Compound, System, Functional, Remark, "EB(O 1s) (adsorbate-free surface E_vac = 0, calibrated to one experimental line) [eV]", ΔEB(O 1s) relative to the substrate line [eV]
"dried amorphous SiO2 surface with strained, exposed Si and a free OH density of 1.4 nm⁻²", "surface O atom (bonded to H and Si, and to B of the adsorbate; 0.3 Å below the adsorbate-free surface's top heavy atom) beside intact adsorbed BCl3, adsorption density 0.69 nm⁻²", HSE06 ΔSCF on r2SCAN+rVV10 geometries, "its lab check passed, but had no case like this; one small patch, and a learned potential made the glass; the surface is metastable, as it has a lower form; at best metastable, as a reacted form is lower", 540.44, 2.28